Calculated properties

1. Si dangling bond (backed by three O) with added O near the interface of nitrided SiO2 on Si(001), 5.9 Å into the amorphous SiO2 from interface 1: HSE06 (remark: one site in one model; shallow levels aren't counted; a lower structure may be missing; the passivant also bonds to other atoms) stable charge q for EV ≤ EF ≤ EC of Si -1 e